Computed values

- BH2Cl adsorbed on Mo(111): detailed balance with unit sticking on optB88-vdW//rev-vdW-DF2 (remark: the same calculation in rev-vdW-DF2 missed its lab check on binding energies; some starts fell apart, so it may be short-lived) log10 of the desorption rate constant in s⁻¹ at 200 °C -9.4, log10 of the desorption rate constant in s⁻¹ at 300 °C -4.9, log10 of the desorption rate constant in s⁻¹ at 400 °C -1.7